First-principles data

| Formula | Space group | Case | Theory | Remark | Result |
|---|---|---|---|---|---|
| wurtzite Al0.75Sc0.25N doped with 8.33% Y on the cation sites | - | (0001) thin film, +2% epitaxial strain, one Al32Sc12Y4N48 SQS supercell, lowest unconstrained path found for ferroelectric switching of 48 f.u. | PBEsol | not checked against measurements | switching barrier 48.4 meV per formula unit |
| amorphous GaZnO_x (Ga/Zn = 1/1) | - | Zn atom (neighbours O at 1.88, 1.89 and 1.96 Å; nearest metal Ga at 2.89 Å; 3.06 Å from the defect) at an O vacancy (charge +2; the missing O was bonded to 2 Ga and 2 Zn; nearest metals Ga at 2.5 Å, Zn at 2.6 Å, Zn at 3.0 Å, Ga at 3.1 Å and Zn at 3.1 Å) | LAK ΔSCF on r²SCAN geometries | not checked against measurements; a learned potential made the glass; without the cell's charged background, about 0.2 eV higher per unit of positive charge | core-level Zn 2p binding-energy shift (relative to its element's mean in the defect-free film) 1.19 eV |
| gas-phase dissociation EtCOMe → CH3CO + C2H5 | - | parent molecule: 2-butanone | CCSD(T)//ωB97X-D3(BJ) | not checked against measurements | bond dissociation energy at 0 K 3.53 eV |
| molybdenum interstitial in amorphous Zn2SiO4 | - | q = +3, mean over supercells | HSE06 on r²SCAN geometries | not checked against measurements; a learned potential made the glass; a saddle is unconfirmed | barrier to migrate 10 Å from its lowest site 4.27 eV |
| NH-terminated TiN(111) (a full NH monolayer on the sites of the next N layer) | - | tetrakis(dimethylamido)hafnium adsorbed, in-plane cell area 0.93 nm² | RPBE//r²SCAN+rVV10 | not checked against measurements | molecular adsorption energy (negative if bound) 0.82 eV |
| reaction Sc(SH)(g) + e⁻ → Sc(g) + SH⁺(g) + 2e⁻ | - | - | r²SCAN-D4//ωB97X-D3(BJ) | not checked against measurements; a ground state's spin is unsure | thermochemical threshold energy at 0 K 13.97 eV |
| a-InGaZnO4 (cooling rate 3 K/ps) | - | O atom (bonded to 1 Ga and 2 Zn; to 1 In, 1 Ga and 2 Zn without the defect; 3.30 Å from the defect) at an O vacancy (charge +2; the missing O was bonded to 2 In, 1 Ga and 1 Zn; nearest metals In at 2.3 Å, Zn at 2.4 Å, In at 2.4 Å, Ga at 2.7 Å and Zn at 3.2 Å) | r2SCAN | such values missed their lab check; a learned potential made the glass | quadrupole coupling C_Q of ¹⁷O -5.18 MHz; field-gradient asymmetry η 0.57 |
| single He atom on freestanding graphene with one C monovacancy | - | - | rev-vdW-DF2 on r²SCAN+rVV10 geometries | r2SCAN+rVV10 missed its lab check on the few such cases measured; assumes that the spin changes freely; partly strain, at r2SCAN+rVV10's lattice constant | barrier to pass through the sheet from its physisorption well 3.37 eV |
| bare Cu(111) | - | MoO2Cl2 adsorbed on a full inhibitor layer of ethanol (bound by EtOH → C2H5O* + ½ H2; 4.7 per nm²), less one molecule per cell,, 1.48 nm² cell | rev-vdW-DF2//r²SCAN+rVV10 | not checked against measurements; a better pose may have been missed; the inhibitors move aside, over an unknown barrier | molecular adsorption energy (negative if bound) -1.25 eV |
| Mo (110), bare | - | tricarbonyl(trimethylenemethane)ruthenium adsorbed on a full inhibitor layer of acetylacetone (enol) (bound by Hacac → C5H7O2* + ½ H2; 3.3 per nm²), in-plane cell area 1.54 nm² | transition-state theory on optB88-vdW//r²SCAN+rVV10 | not checked against measurements; with estimated vibrations | log10 of the rate constant of molecular desorption in s⁻¹ (150 °C) 11.1; log10 of the rate constant of molecular desorption in s⁻¹ (250 °C) 12.3 |
| Al | Fm-3m | sheared along [1-10] on (111), cell otherwise free to relax | r2SCAN | not checked against measurements; in r2SCAN an instability sets in before the peak | engineering shear strain at the peak stress 18.6 % |
| quartz (SiO2) | P3_221 | Hf-vacancy pair (Hf_Si–V_O), total magnetic moment 0 μB for q = +2 and 1 μB for q = +1, metastable configuration at q = +2 | r2SCAN | one charge is never the lowest (negative U); this method missed its lab check | transition level above valence band (+2/+1) 2.26 eV; transition level below conduction band (+2/+1) 4.34 eV |
| diamond cubic Si | Fd-3m | Sb on Si's site next to interstitial H, net spin 0 μB at charge +2 and 1 μB at charge +1 | HISS | one charge is never the lowest (negative U); the pair isn't bound at some charges; from an extrapolated curve; such barriers missed their lab check, and real ones can be far lower | classical capture barrier from the configuration-coordinate curves (electron capture at charge +2) 0.63 eV; classical capture barrier from the configuration-coordinate curves (hole capture at charge +1) 2.24 eV |
| 4H-SiC | - | As-H pair (As_Si–H_i), energetically preferred configuration in each charge state | HSE06 | not checked against measurements | change in formation energy at a hydrostatic volume change of -1.5% (charge 0) 97 meV; change in formation energy at a hydrostatic volume change of +1.5% (charge 0) -94 meV; change in formation energy at -2% biaxial strain in the (001) plane (charge 0) 225 meV; change in formation energy at +2% biaxial strain in the (001) plane (charge 0) -236 meV; change in formation energy at -1% strain under uniaxial stress along [100] in the most favourable orientation (charge 0) 33 meV; change in formation energy at +1% strain under uniaxial stress along [100] in the most favourable orientation (charge 0) -51 meV |
| non-crystalline SiO2 layer over a non-crystalline InGaZnO4 underlayer | - | O atom (bonded to 1 H at 0.98 Å, 1 Zn at 2.09 Å and 2 In at 2.23 to 2.26 Å; bonded to the added H; 2.5 Å into the amorphous InGaZnO4 from the interface) at a Ga vacancy with added H (charge -2; 2.9 Å into the amorphous InGaZnO4 from the interface) in a stack | HSE06 ΔSCF | atoms' shifts narrowly missed their lab check; one small model of the interface; includes a wider rearrangement of the stack | core-level O 1s binding-energy shift (relative to the same atom without the defect) 0.59 eV |
| reaction N(CH3)2* + N2H4* → HN(CH3)2* + NH2NH* on N-terminated ε-TaN(10-11) | - | - | r²SCAN+rVV10//rev-vdW-DF2 | not checked against measurements | reaction energy (each species adsorbed separately) -0.60 eV |
| rhombohedral Sb2Te3 | R-3m | Cu on Sb's site, with the pure elements as reservoirs | r²SCAN+rVV10 with HSE06 band edges | an unsure finite-size correction; not checked against measurements | formation energy with Fermi level in mid gap 0.08 eV; most stable charge with Fermi level in mid gap -2 e |
| adsorbate-free rutile-type TiO2(110) | - | etch step CH2F2(g) → CH2F (on 1 O and 1 Ti) + F (on 1 Ti) (CH2F2 breaking its C-F bond), 1.15 nm² slab cell | r²SCAN+rVV10 | sensitive to the slab's thickness | F-C distance at the transition state (a bond that the reaction breaks) 2.03 Å; lower bound on the transition state's imaginary frequency 314 cm-1 |
| m-HfO2 | - | C-H pair (C_O–H_i), +3 charge state, on the oxygen site with 3 hafnium neighbors between 2.04 and 2.14 Å | r2SCAN | - | Bader charge of O (one atom 2.8 Å from the defect's centre) -1.35 e; Bader charge of O (mean over 2 atoms 2.9 Å from the defect's centre) -1.33 e; Bader charge of Hf (one atom 3.1 Å from the defect's centre) 2.65 e; Bader charge of Hf (one atom 3.2 Å from the defect's centre) 2.62 e; Bader charge of O (mean over 2 atoms 3.3 Å from the defect's centre) -1.29 e; Bader charge of Hf (one atom 3.9 Å from the defect's centre) 2.66 e |
| (0001) face of ruthenium with 25% of its hcp hollows filled by oxygen in a 2×2 superstructure | - | Ga atom (bonded to 3 C, and to O of the surface) of intact adsorbed GaEt3, 0.99 nm⁻² coverage | r²SCAN ΔSCF on r²SCAN+rVV10 geometries | its lab check passed, but had no case like this; its calibration, in a metal, may not carry over; at best metastable, as a reacted form is lower | core-level Ga 2p3/2 binding energy (from the Fermi level, calibrated to one measured line) 1115.93 eV |
| net reaction TiF4(g) + 3SiH3CH3(g) = TiSi2(s) + SiF4(g) + 3H2(g) + 3CH4(g) | - | - | rev-vdW-DF2 | this method missed its lab check, putting depositions too far uphill | electronic reaction energy -2.26 eV; reaction free energy with each gas at 1 bar (200 °C) -3.37 eV; reaction free energy with each gas at 1 bar (300 °C) -3.61 eV; reaction free energy with each gas at 1 bar (400 °C) -3.86 eV |
| the reaction CCCC* → CCC* + C* on Si-terminated tetragonal WSi2(112) | - | - | RPBE//rev-vdW-DF2 | not checked against measurements; the surface itself rearranges | reaction energy (each species adsorbed separately) 0.14 eV |
| isolated system of two neutral palladium atoms | - | spin-polarized (unrestricted), lowest state found | scalar-relativistic r²SCAN | - | net number of unpaired spins (1.6 Å apart) 0.00; net number of unpaired spins (1.8 Å apart) 2; net number of unpaired spins (2 Å apart) 2; net number of unpaired spins (2.2 Å apart) 2; net number of unpaired spins (2.4 Å apart) 2 |
| isolated slab with 5 metal-atom layers built from bulk antipolar Pbca ZrO2 in the (211) orientation | - | +3% biaxially strained bare slab, indexed to a 10.1 × 5.3 × 5.1 Å cell | one-shot HSE06 on r²SCAN+rVV10 orbitals and geometries | not checked against measurements; the k-mesh can miss a band edge | ionisation energy (mean of both faces) 7.68 eV; electron affinity (mean of both faces) 2.20 eV; calculated band gap (counting any surface states) 5.48 eV |